Computed values

An O atom (bonded to H and O; donating an H bond to O) of intact adsorbed H2O2 on hydroxylated m-ZrO2(-111) slab with 4.5 bridge-bonded OH per nm² of surface (surface coverage 0.75 nm⁻²) was studied in r²SCAN ΔSCF on r²SCAN+rVV10 geometries (remark: not checked against measurements; at best metastable, as a reacted form is lower; a bond of the surface opens), where its initial-state part of the O 1s shift (relative to O bonded to H and O in gaseous H2O2) equals -0.65 eV.
The reaction PH3(g) → PH2* + H* (dissociative adsorption; PH2 goes to the Ga atom and H to the N atom) at two bonded surface atoms (bare Ga and bare N) on bare GaAs(110) surface (1.35 nm² surface cell) was studied in ωB97M-V//r²SCAN+rVV10 (remark: r2SCAN+rVV10 missed its lab check on barriers), where its activation barrier (from the adsorbed state) equals 1.17 eV, its transition-state energy (relative to the separated reactants) equals 0.38 eV and its reverse barrier equals 2.06 eV.
A Zn atom (bonded to 4 O; 3.79 Å from the defect) at interstitial H (charge -1; as H on metal; nearest metals Zn at 1.6 Å, Ga at 1.9 Å, Ga at 2.7 Å, Zn at 2.7 Å and Zn at 3.6 Å) in a-InGaZnO (In:Ga:Zn = 1:3:2) was studied in HSE06 on r²SCAN geometries (remark: such values missed their lab check; a learned potential made the glass; usually not the lowest form at this charge), where its quadrupole coupling C_Q of ⁶⁷Zn equals 7.2 MHz.
Within PBEsol, randomly placed Ar atoms on Co sites in CoSi2 (Fm-3m) (5.8 per 100 lattice sites, or 17% of the Co sites) (remark: the lattice partly rebuilt itself on relaxing; a cell changed shape, which a film might not allow) is found to have a density of 4.41 g/cm³ and a volume change from the perfect crystal with as many sites (uncertain by 0.5 points or more) of 12.2 %.
Within RPBE on rescaled r²SCAN geometries, F trapped at a vacancy of Hf in HfC (Fm-3m) (F next to 5 Hf and 1 C, host C displaced off the lattice sites, including the vacancy's formation, F taken from HF with release of H2, removed Hf referred to the pure element) (remark: not checked against measurements) is found to have a solution energy (without zero-point energy) of 6.37 eV and a solution energy (with zero-point energy from r2SCAN) of 6.30 eV.
S_O–Sr_Hf in monoclinic HfO2 (P21/c) (charge 0, on the O site with 3 Hf at 2.04 to 2.14 Å, atom: Sr with 6 O at 2.26 to 2.48 Å and 1 S at 2.72 Å, part of the defect) was studied in PBEsol ΔSCF on r²SCAN geometries (remark: such values missed their lab check, which had only other elements), where its core-level Sr 3d binding-energy shift (relative to Sr on Hf's site at charge -2) equals 1.00 eV.
Within LDA, antipolar orthorhombic (Pbca) Hf0.5Zr0.5O2 doped with 6.25 cat.% Ce (lattice-matched to the polar phase's (001) plane under +3% biaxial strain, own minimum-energy orientation, cation disorder from a single Hf15Zr15Ce2O64 SQS) (remark: not checked against measurements) is found to have an energy relative to the polar Pca21 film of -24.3 meV per formula unit.
Within LAK on r²SCAN geometries, a-InGaZnO (In:Ga:Zn = 2:1:3) (no defects introduced) (remark: such values missed their lab check, which had only other elements; a learned potential made the glass) is found to have a mean size of the quadrupole coupling C_Q of ¹¹⁵In (mean over 7 quenched samples) of 199 MHz, a mean size of the quadrupole coupling C_Q of ¹¹⁵In (lowest of 7 quenched samples) of 179 MHz, a mean size of the quadrupole coupling C_Q of ¹¹⁵In (highest of 7 quenched samples) of 224 MHz and a scatter (1σ) of the mean size of the quadrupole coupling C_Q of ¹¹⁵In (over 7 quenched samples) of 15 MHz.